DFT results

PBE run on Sn2GeSi [R3m], Sb substituting for Sn (next to 1 Si and 3 Sn), 1 in 14 finished: density of states within about 0.4 eV of the Fermi energy = 0.223 states/eV per atom
RPBE run on tetragonal AlGaAs2 [P4/mmm, No. 123] finished: density of states within about 0.4 eV of the Fermi energy = 0.469 states/eV per atom